Calculated properties

When monoclinic Ta2TiRuO8 in P2/m is calculated with GGA-PBE, the cell volume per atom is 11.5 Å^3/atom.
We ran PET-MAD-S 1.6 (machine-learned potential) on monoclinic Ga4In2N3Sb3 in Cm and found that its cell volume per atom is 20.1 Å^3/atom.
When KLaNb2O6 in P4/mmm is calculated with GGA-PBEsol, the cell volume per atom is 12.9 Å^3/atom.
We ran TPSS on collapsed tetragonal CaFe2As2 in I4/mmm ((110) plane strained biaxially by -0.8%) and found that its cell volume per atom is 16.0 Å^3/atom.
We ran rev-vdW-DF2 on tetragonal MgSnGe2O4 in I4mm (at p = 0.5 GPa) and found that its cell volume per atom is 15.3 Å^3/atom.
We ran GGA-PBEsol on wurtzite BeSe ((0001) plane strained biaxially by +1.5%) and found that its cell volume per atom is 17.4 Å^3/atom.
We ran Stillinger-Weber (force field) on trigonal CdZn3S2Se2 in P3m1 ((0001) plane strained biaxially by -2.4%) and found that its cell volume per atom is 21.7 Å^3/atom.
When rhombohedral NaAuC2N2 in R-3 (at p = 7.5 GPa) is calculated with GGA-PBEsol, the cell volume per atom is 13.9 Å^3/atom.